With r²SCAN, we obtain for the (11-20) surface of MgTi5 (P-6m2) (4.4 Å film) a DOS near EF (about ±0.2 eV) of 1.394 states/eV per atom. With HSE, we obtain for Ruddlesden-Popper Ba₂SnO₄ (I4/mmm, tetragonal) a computed widest DOS gap near the Fermi level EF of 4.448 eV and a computed electronic gap between occupied and empty levels of 4.448 eV. Calculations on Mg₃CuAl₃Ge₂ (P31m, trigonal) with SG4 yield a DOS near EF (about ±0.4 eV) of 0.276 states/eV per atom. Calculations on a neutral vacant Cu site in CuGaSiSe₄ (I4̄, tetragonal) (supercell of 35 atoms) with GAM yield a computed widest DOS gap near the Fermi level EF of 1.491 eV and a computed electronic gap between occupied and empty levels of 0.000 eV. Calculations on the (001) surface of Na2CdSiSe4 (I-42m) (9.9 Å film) with r²SCAN yield a surface formation energy of 0.76 J m-2. With r²SCAN, we obtain for a 2D form of Ca₂PbI₆ (P3̄1m, trigonal) (thickness of 2 layers) a computed bandgap of 3.86 eV. Calculations on a neutral S vacancy (next to 1 Ga and 3 In) in In5GaS8 (I-4) (28-atom cell) with HSE yield a DOS near EF (about ±0.4 eV) of 0.126 states/eV per atom. Calculations on a substitutional Cl impurity at the P site in Y₆SbP₂Se₃ (P1̄, triclinic) (substituted fraction x = 1/6) with GGA-PBEsol yield a DOS near EF (about ±0.4 eV) of 0.360 states/eV per atom. Calculations on NbNi₃ (P6₃/mmc, hexagonal) with MS-PBEl yield a DOS near EF (about ±0.2 eV) of 0.544 states/eV per atom. Calculations on a substitutional Zn impurity at the Al site in GaAlPAs (Pmm2, orthorhombic) (substituted fraction x = 1/8) with GGA-PBEsol (remark: doubtful) yield an energy of substitution of 1.13 eV. Calculations on a substitutional Pb impurity at the Sn site in Cd₃SnSe₄ (I4̄2m, tetragonal) (substituted fraction x = 1/4) with HSE yield an energy of substitution of -0.56 eV. Calculations on the (010) surface of R-Nb2O5 (C2/m) (5.7 Å film) with HSE03 (remark: doubtful: it includes the strain energy of another functional's geometry) yield a surface formation energy of 0.68 J m-2.